formula  space group  system  method  result
Ti2NbMo5  I4/mmm  Ta substituting for Nb, 1 in 4  r²SCAN  unit-cell parameter a 6.335 Å; unit-cell parameter c 6.322 Å; mean dopant-site bond length (CN = 8) 2.747 Å; ΔV_atom/V_atom 0.013 %
C3Ge8Si5  Cm  -  r²SCAN  unit-cell parameter a 6.359 Å; lattice parameter b 3.671 Å; unit-cell parameter c 24.32 Å
AsBiIn2  P-4m2  -  r²SCAN  unit-cell parameter a 4.540 Å; unit-cell parameter c 6.455 Å
chalcopyrite magnesium silicon phosphide  I-42d  Bi dopant on a Si site, site fraction 1/10  HSE  unit-cell parameter a 5.733 Å; unit-cell parameter c 10.42 Å; mean dopant-site bond length (CN = 4) 2.653 Å; ΔV_atom/V_atom 2.901 %